Simulation summary

According to rev-vdW-DF2, atomic Cl on Ni2Si(100) (δ phase, axes b < a < c, Ni-terminated) precovered with 15.3 Si per square nanometre (1.05 nm² of surface per periodic cell) has a net Bader charge on the adsorbate of -0.74 e, a work function change on adsorption of 0.24 eV and a highest harmonic wavenumber of the adsorbate of 292 cm-1.
At the r2SCAN level, a Ga atom (neighbours O at 1.76, 1.76 and 1.79 Å; nearest metal Zn at 2.90 Å; 2.37 Å from the defect) at an O vacancy (charge +2; the missing O was bonded to 2 In and 2 Ga; nearest metals Ga at 2.4 Å, In at 2.5 Å, Ga at 2.6 Å, In at 2.9 Å and In at 3.6 Å) in non-crystalline In–Ga–Zn oxide with [In]:[Ga]:[Zn] = 2:3:1 (remark: such values missed their lab check; a learned potential made the glass) shows a quadrupole coupling C_Q of ⁷¹Ga of 65.1 MHz and a field-gradient asymmetry η of 0.06.
According to one-shot HSE06 on r2SCAN+rVV10 orbitals and geometries, an isolated slab with 6 metal-atom layers built from bulk ferroelectric Pca21 Hf0.5Zr0.5O2 in the (100) orientation (polar axis: c, ordering: alternate Hf/Zr planes, surface substitution: O → 2 Cl, count on each face: 1 per 26 Å² cell) (remark: not checked against measurements; the k-mesh can miss a band edge) has an electron affinity (polarization's positive face) of 3.73 eV.
According to DD-RSH-CAM, the Ta interstitial (Ta_i) in Al2SbAs (P-4m2, #115) (alloy with an ordered atomic arrangement) (remark: a lower state may be missing; spin-orbit coupling matters here, and is left out; less sure for a partly filled d or f shell; this method missed its lab check) has a transition level above valence band (+2/+1) of 0.79 eV, a transition level below conduction band (+2/+1) of 0.64 eV, a transition level above valence band (+1/0) of 1.19 eV and a transition level below conduction band (+1/0) of 0.23 eV.
At the PBEsol level, the band of the rock of CH3 bonded to Si (the 3rd highest in wavenumber of 3 such; one mode per cell) at the reacting site after the step SiMe3(NMe2) → SiMe3* + NMe2* on bare α-Al2O3(0001) (1.4 nm² cell) (remark: not checked against measurements; other bonds also changed, which the equation doesn't show; the product may have lower forms) shows an infrared intensity (per cell, field normal to the surface) of 0.0 km/mol.
According to optB88-vdW//rev-vdW-DF2, adsorbed CH3CHOH on Ru(0001) bearing 2.9 preadsorbed trimethylenemethane (tmm) units per nm² (1.02 nm² cell, tmm: trimethylenemethane) (remark: the same calculation in rev-vdW-DF2 missed its lab check on clean surfaces) has a formation energy (against CH4(g), H2O(g) and H2(g)) of 2.29 eV and a change in adsorption energy from the clean surface (positive if weaker) of 1.03 eV.
According to LDA, polar orthorhombic (Pca21) Hf0.5Zr0.5O2 with La on 12.5% of the cation sites and W on 6.25% of the cation sites (stress-free, one quasi-random Hf13Zr13La4W2O64 cell, uniform polarization reversal with oxygen crossing the cation planes, through Pbcm) (remark: not checked against measurements) has a switching barrier of 149.2 meV per formula unit, an energy of the reversed state relative to the start, with the dopants left in place of 0.7 meV per formula unit and a spontaneous polarization (half the charge switched along c) of 74.6 μC/cm².
At the RPBE on rescaled r2SCAN geometries level, a substrate-free layer, 0.8 nm thick, parallel to the (100) plane of CuAl2 (I4/mcm, #140) (ordered oxygen adsorption at 3.5 atoms/nm² on the upper face of a slab of 8 atomic planes, each side ending in Al initially 1.09 Å from the Al plane beneath, conduction along [001] at 300 K) (remark: not checked against measurements; partly reconstructed from the ideal cut) shows a ballistic conductance per width of 5.04 G₀/nm, a ballistic conductance per cross-sectional area of 0.479 ×10¹⁵ S/m², a ratio to the bulk's ballistic conductance per area of 0.424, a ratio to the bulk's conductivity (at the same constant relaxation time) of 0.256 and a ratio to the clean film's ballistic conductance (along the same crystal direction) of 0.603.